Computed values

compound; symmetry; functional; result
CuCNH2S2; P212121; r²SCAN; "electron Frohlich coupling 1.10; electron polaron binding 54 meV; electron polaron mass 2.0 m_e; mean longitudinal polar phonon 49 meV"
rock-salt aluminium nitride; -; r²SCAN; "electron Frohlich coupling 1.11; electron polaron binding 126 meV; electron polaron mass 0.51 m_e; hole Frohlich coupling 1.76; hole polaron binding 202 meV; hole polaron mass 1.5 m_e"
pyrite-type zinc dioxide; -; r²SCAN; "electron Frohlich coupling 3.51; electron polaron binding 196 meV; electron polaron mass 4.4 m_e; hole Frohlich coupling 3.06; hole polaron binding 169 meV; hole polaron mass 2.5 m_e"
Ca2Ga2Se2S3; P-3m1; r2SCAN+rVV10 and r2SCAN; "electron Frohlich coupling 0.698; electron polaron binding 24 meV; electron polaron mass 0.20 m_e; hole Frohlich coupling 1.92; hole polaron binding 69 meV; mean longitudinal polar phonon 34 meV"
PtAsP; P2_13; r²SCAN; "electron Frohlich coupling 0.068; electron polaron binding 2.1 meV; electron polaron mass 0.20 m_e; hole Frohlich coupling 0.072; hole polaron binding 2.3 meV; hole polaron mass 0.22 m_e"
gallium orthotantalate; C2/m; r²SCAN; "electron Frohlich coupling 3.08; electron polaron binding 253 meV; electron polaron mass 3.5 m_e; mean longitudinal polar phonon 79 meV"
Sn3S4; C2/m; r2SCAN+rVV10 and r2SCAN; "electron Frohlich coupling 0.629; electron polaron binding 16 meV; electron polaron mass 0.23 m_e; hole Frohlich coupling 0.741; hole polaron binding 19 meV; hole polaron mass 0.34 m_e"
TlBi2Cl7; P-1; r2SCAN+rVV10 and r2SCAN; "electron Frohlich coupling 6.77; hole Frohlich coupling 7.49; mean longitudinal polar phonon 22 meV"